DFT results

[r2SCAN+U] Tutton salt Rb2Cu(SO4)2·6H2O: theoretical minimum direct energy gap = 2.73 eV
[DFT-HSE06] CsPbI2F in P4/mmm: theoretical minimum direct energy gap = 2.20 eV, theoretical E_g^SOC = 1.13 eV, theoretical E_g^dir (with SOC) = 1.13 eV
[DFT-HSE06] Fr2Pd3S4 in Fmmm: theoretical minimum direct energy gap = 2.49 eV, theoretical E_g^SOC = 2.35 eV, theoretical E_g^dir (with SOC) = 2.49 eV
[DFT-HSE06] SrTe3O8 in C2/c: theoretical minimum direct energy gap = 3.91 eV, theoretical E_g^SOC = 3.83 eV, theoretical E_g^dir (with SOC) = 3.87 eV
[DFT-HSE06] skutterudite Sn3Ir2Te3 in R-3: theoretical minimum direct energy gap = 1.14 eV, theoretical E_g^SOC = 1.13 eV, theoretical E_g^dir (with SOC) = 1.13 eV
[DFT-HSE06] Pb4MnSb3O13 in Cm: theoretical minimum direct energy gap = 1.88 eV, theoretical E_g^SOC = 1.78 eV
[DFT-HSE06] C14H16B2FeO4 in C2/m: theoretical minimum direct energy gap = 4.76 eV, theoretical E_g^SOC = 4.72 eV
[DFT-HSE06] CsVO3 in Pbcm: theoretical minimum direct energy gap = 4.75 eV, theoretical E_g^SOC = 4.70 eV [measured: optical gap = 3.4 eV (approximate absorption edge)]
[DFT-HSE06] monoclinic CsCoPO4: theoretical minimum direct energy gap = 4.97 eV
[DFT-HSE06] K2MgZrSe4 in P2/m: theoretical minimum direct energy gap = 1.58 eV, theoretical E_g^SOC = 1.43 eV, theoretical E_g^dir (with SOC) = 1.43 eV
[DFT-HSE06] Eu3MgTa2O9 in P-3m1: theoretical minimum direct energy gap = 2.01 eV
[DFT-HSE06] Ba2CeNbO6 in C2/m: theoretical minimum direct energy gap = 2.03 eV